DFT results

Within r2SCAN, a (11-22)-oriented LaCo<sub>4</sub>B surface [P6/mmm] (Co-terminated, with 2 Co beneath) is found to have a surface energy per unit area of 1.66 J m-2.
Within r2SCAN, a (110)-oriented LuCr<sub>4</sub>Al<sub>8</sub> surface [I4/mmm] (terminated by half a layer of Cr, with 2 Al beneath) is found to have a surface energy per unit area of 1.78 J m-2.
a (100)-oriented HoPdGa surface [Pnma] (Ho-terminated, with Ga beneath) was studied in r2SCAN, where its surface energy per unit area equals 1.43 J m-2.
Within r2SCAN, a (110)-oriented Ti<sub>3</sub>WIr<sub>2</sub> surface [Cmmm] (terminated by half a layer of Ti, with Ir, Ti and W beneath) is found to have a surface energy per unit area of 2.99 J m-2.
The (10-10) surface of Ti2CS [P63/mmc] (ending in S (out of Ti2S) over 2 Ti (out of Ti2S) and 2 C) was studied in r2SCAN, where its surface energy per unit area equals 1.79 J m-2.
Within r2SCAN, a (041)-oriented TmOsB<sub>4</sub> surface [Pbam] (terminated by 2 B, with B beneath) is found to have a surface energy per unit area of 2.32 J m-2.
a (100)-oriented Li<sub>5</sub>La<sub>5</sub>Si<sub>4</sub>N<sub>12</sub> surface [P-4b2] (Si-terminated, with LiN beneath) was studied in r2SCAN, where its surface energy per unit area equals 1.31 J m-2.
In experiments on MgAl2O4 (spinel, Fd-3m), the mean surface energy is 1.8 J/m² (surface enthalpy, derived indirectly, oxide melt solution calorimetry). The (100) surface of MgAl2O4 [Cmcm] (ending in MgAl2O4 over MgAl2O4) was studied in r2SCAN, where its surface energy per unit area equals 2.49 J m-2.